Computed values

Li8SrCaBi4 in P2/m | vdW-DF3-opt2 (remark: doubtful: it includes the strain energy of another functional's geometry) | alloy formation enthalpy from the R-3m parent compounds Li4SrBi2 and Li4CaBi2 3.347 meV per atom